First-principles data

We ran G0W0 from r2SCAN on Al3Sr3N5 in No. 2 and found that its computed Eg^QP (G₀W₀) is 3.79 eV.
When Ti7NbC16O48 in No. 2 is calculated with r2SCANh, the ΔHf is -1.96 eV per atom.
When the (11-20) CuPt-ordered Ga0.5Al0.5As surface (slab: large) is calculated with the study of adsorption in HSE06+D4 (starting from r2SCAN's structures), the NH3 adsorption energy (HSE06+D4) is -1.76 eV.
When CuErGe in No. 186 is calculated with DFT (PBEsol), the shear modulus μ is 68 GPa and the Young's modulus E is 167 GPa.
We ran DFT (r2SCAN) on Ta3Cr8Al in P3m1 and found that its magnetization M is 0.00 μB/atom.
We ran DFT (r2SCAN) on the (0001) Co7Y2 surface in No. 166 (alternative slab cut) and found that its surface energy σ is 1.66 J/m².
We ran DFT (r2SCAN) on Hf6Ni7Al16 in Fm-3m and found that its bulk elastic modulus is 146 GPa.
We ran DFT (r2SCAN) on the (-221) GaFe4Mn surface in No. 2 and found that its surface energy σ is 2.05 J/m².
We ran DFT (r2SCAN) on m-lithium zirconate and found that its ΔHf is -2.97 eV per atom. In experiments on it, the formation enthalpy is -1760.2 kJ/mol (298.15 K).
We ran r2SCAN, harmonic on Cd2Li2O3 in No. 166 and found that its min ω_opt(Γ) (r2SCAN, < 0 if imaginary) is 94 cm-1, its frequency of the top phonon branch at Γ at the r2SCAN level, ignoring LO-TO splitting is 567 cm-1, its softest cell-doubling zone-boundary phonon in r2SCAN (imaginary frequencies given as negative) is 53 cm-1, its r2SCAN imaginary soft-mode frequency (most negative value, 0 if none) is 0 cm-1, its max. phonon freq. (r2SCAN) is 667 cm-1 and its first moment of the normalized r2SCAN phonon density of states is 311 cm-1.
We ran DFT (r2SCAN) on Pd5Tb2Ge2 in No. 12 and found that its ΔHf is -0.82 eV per atom.
When the (011) Nb3Ti5 surface in No. 25 is calculated with the study of adsorption in HSE06+D4 (starting from r2SCAN's structures) (remark: on one of two sides that nearly tie), the ΔE_ads of H (HSE06-D4) is -1.173 eV.
We ran DFT (r2SCAN) on the (110) surface of Au2Ge in Pbcn and found that its work function is 4.77 eV.
When Zn9Cu2Zr in No. 141 is calculated with DFT (r2SCAN), the crystal density is 7.89 g/cc, the energy above the convex hull of competing phases is 12 meV/atom, the atomisation energy per atom is 2.41 eV per atom and the D(EF) is 0.17 per eV per atom.
We ran r2SCAN+rVV10 on As2TeSe2 in No. 14 and found that its V/N is 27.8 Å3/atom.
We ran vdW-DF-cx on Sr3Ir in Pnma and found that its ΔHf is -0.15 eV per atom.
We ran DFT (r2SCAN) on ordered Fe3Ga0.5Al0.5 in No. 65 and found that its crystal density is 7.42 g/cc, its energy above the convex hull of competing phases is 7 meV/atom, its atomisation energy per atom is 4.45 eV per atom and its D(EF) is 0.40 per eV per atom.
We ran DFT (r2SCAN) on Pt3Ca2O8 in No. 166 and found that its bulk elastic modulus is 133 GPa.
We ran DFT (r2SCAN) on MoW2Ti3B4 in No. 38 and found that its ΔHf is -0.68 eV per atom.
We ran HSE06 with spin-orbit coupling on bismuth arsenide in No. 160 and found that its spin–orbit lowering of the HSE06 gap Eg is 0.00 eV.
When AlInBa2O5 in No. 194 is calculated with DFT (r2SCAN), the crystal density is 5.61 g/cc, the energy above the convex hull of competing phases is 18 meV/atom and the atomisation energy per atom is 5.48 eV per atom.
When the (101) V6Si5 surface in No. 72 is calculated with DFT (PBEsol), the surface energy σ is 2.50 J/m².
When NiRu5 in P-62m is calculated with DFT (r2SCAN), the ΔHf is 0.05 eV per atom.
We ran hybrid DFT (HSE06) on titanite-type TaAlCaO5 and found that its computed Eg^dir is 5.65 eV.
We ran the study of adsorption in HSE06+D4 (starting from r2SCAN+rVV10's structures) on the (20-1) Sn3AgBa3 surface in No. 12 and found that its COOH adsorption energy (HSE06+D4) is -1.55 eV, its HSE06+D4 adsorption energy difference (COOH minus HCOO) is 1.18 eV and its HCOO adsorption energy (HSE06+D4) is -2.72 eV.
We ran DFT (r2SCAN) on the (010) Al8Ca8O19 surface in No. 8 and found that its surface energy σ is 2.12 J/m².
When the (10-1) SnTe5 surface in No. 10 is calculated with r2SCAN+rVV10, the work function is 4.71 eV.
When GaTa2C MAX phase is calculated with DFT (r2SCAN) (remark: −2.72 eV on another face), the r2SCAN-calculated oxygen adsorption energy ΔE_O is -1.68 eV.
When Ta3Ru5B2 in P4/mbm is calculated with DFT (PBEsol), the ΔHf is -0.53 eV per atom.
When Ni2CoTa in No. 38 is calculated with DFT (r2SCAN), the V/N is 11.9 Å3/atom.
We ran r2SCAN+rVV10 on Pt2CuSe4 in No. 227 and found that its V/N is 20.3 Å3/atom.
When an Y-on-Zr substitution (Y_Zr) in K2NiF4-type ZrBa2O4 is calculated with the study of a defect (r2SCAN, against HSE06's band edges, with one trapped carrier's self-interaction removed), the ΔHf of the defect at EF = E_VBM + Eg/2 in its most favorable growth limit is -0.50 eV.